Calculated properties

formula, symmetry, system, method, remark, energy of formation [eV]
Al8KLa, No. 12, "neutral Al vacancy defect (VAl) (site 3 of 4), 30-atom supercell, referenced to the pure elements", PET-OMAD-S (machine-learned potential), -, 0.61
In6P4SbAs, Pm, "neutral Sb-on-In antisite (site 1 of 6), 24-atom cell, from the pure elements", PBEsol, -, 1.80
Mg3O8Zn5, No. 8, "neutral Mg on the Zn site (MgZn) (site 2 of 4), 32-atom supercell, referenced to the pure elements", r²SCAN, -, -2.46
Cd2SSe, No. 160, "neutral native S interstitial (S(i)), 28-atom supercell, referenced to the pure elements", PBE+D3, doubtful: it includes the strain energy of another functional's geometry, 1.30
Ge3Si4Sn, No. 8, "neutral Sn vacancy defect (VSn), 32-atom supercell, referenced to the pure elements", PBE, doubtful: it includes the strain energy of another functional's geometry, 1.71
2H-CuAlO2, P63/mmc, "neutral Al-on-Cu antisite, 32-atom cell, from the pure elements", AM05, doubtful: it includes the strain energy of another functional's geometry, -0.51
CdS4Zn3, No. 156, "neutral Cd vacancy defect (VCd), 32-atom supercell, referenced to the pure elements", PBEsol, -, 3.37
KO8Rb2Ta, No. 121, "neutral Rb vacancy defect (VRb), 24-atom supercell, referenced to the pure elements", MACE-MPA-0+D3(BJ) (machine-learned potential), -, 3.85
CrB-type molybdenum monoboride, -, "neutral B vacancy defect (VB), supercell of 28 atoms, under molybdenum-rich conditions", PBEsol, -, 0.13
CN2SnTi2, No. 156, "neutral Sn on the Ti site (SnTi) (next to 6 N), 24-atom supercell, referenced to the pure elements", PBE, doubtful: it includes the strain energy of another functional's geometry, 6.36
In2Ga3N5, R3m, "neutral Ga-on-In antisite (site 1 of 2), 30-atom cell, from the pure elements", SevenNet-l3i5 (machine-learned potential), -, -1.37
FeB-type lanthanum monosilicide, -, "neutral Si vacancy defect (VSi), supercell of 32 atoms, under silicon-rich conditions", r²SCAN, -, 2.24